First-principles data

trigonal magnesium diiodide (MgI2) (space group P3m1) was studied in r2SCAN+D3(BJ), where its electron band mass equals 0.54 m0. An ultrathin sheet of rhombohedral BiSbSeTe2 (space group R-3m) (N = 2 layers) was studied in HSE06+D3(BJ), where its electron band mass equals 0.10 m0. Within GFN1-xTB (tight binding), monoclinic W3S5Te (space group Cm) (remark: doubtful: it relaxed to a cell whose proportions differ from the given one's by over 8%) is found to have an electron band mass of 0.60 m0. Within MGGAC, orthorhombic B3PN2 (space group Cmcm) is found to have an electron band mass of 0.68 m0. SnZnHg2S4 (space group P-42m) was studied in HISS+SOC, where its electron band mass equals 0.37 m0. Within r2SCAN, monoclinic Sr5SnS6 (space group C2/m) (remark: doubtful) is found to have an electron band mass of 0.44 m0. Within PBEsol, Cs2H2SSe (space group P-1) is found to have an electron band mass of 0.36 m0. Within HSEsol, tetragonal TiPtO4 (space group I41md) is found to have an electron band mass of 0.89 m0. Within LDA, monoclinic YGaI4 (space group C2/m) (remark: doubtful) is found to have an electron band mass of 0.83 m0. Within N12, monoclinic Mg6STe3Se2 (space group C2/m) (remark: doubtful) is found to have an electron band mass of 0.26 m0. trigonal YHBrI (space group P-3m1) was studied in r2SCAN+rVV10 (remark: doubtful: differences from other cells or methods may come from unequal k-meshes, smearings or other settings), where its electron band mass equals 0.92 m0. rhombohedral LiSn3BiTe5 (space group R3m) was studied in PBEsol, where its electron band mass equals 0.23 m0. InGa3S6 (space group P1) was studied in PBEsol, where its electron band mass equals 0.22 m0. monoclinic Ba2Y2O5 (space group C2/m) was studied in r2SCAN, where its electron band mass equals 0.71 m0. Within PBEsol, Ca4MgTe4S (space group Immm) (remark: doubtful) is found to have an electron band mass of 0.38 m0. orthorhombic MgHg3STe3 (space group Amm2) was studied in HSE06, where its electron band mass equals 0.04 m0. orthorhombic Y3LuS3O4 (space group Amm2) was studied in PBEsol, where its electron band mass equals 0.32 m0. RbAlPH (space group P63mc) was studied in PBEsol, where its electron band mass equals 0.43 m0. Within r2SCAN+rVV10, Ti3Pt2NiGe3 (space group Imm2) is found to have an electron band mass of 1.46 m0. Within LDA, rhombohedral BaSrPBr (space group R3m) is found to have an electron band mass of 0.48 m0. An ultrathin sheet of rhombohedral ZnS2C2O6F6 (space group R-3) (thickness 1 layer) was studied in r2SCAN+D3(BJ), where its electron band mass equals 1.02 m0. Within HSE06, an ultrathin sheet of trigonal MnCr2O8 (space group P-3) (N = 2 layers) is found to have an electron band mass of 2.81 m0. Within r2SCAN+rVV10, an ultrathin sheet of monoclinic Mo2SeTe3 (space group P2/m) (N = 2 layers) is found to have an electron band mass of 0.67 m0. SnTeS4 (space group Pmn21) was studied in r2SCAN+D3(BJ) (remark: doubtful), where its electron band mass equals 0.25 m0.